DFT results

Formula; Functional; Remark; Density ρ [g/cc]; ⟨CN⟩; Average bond length [Å]; Energy of formation from the elements [eV/atom]
amorphous Ti56W39B5; DFT (r2SCAN); a learned potential made the glass; 10.14; 12.4; 2.859; 0.153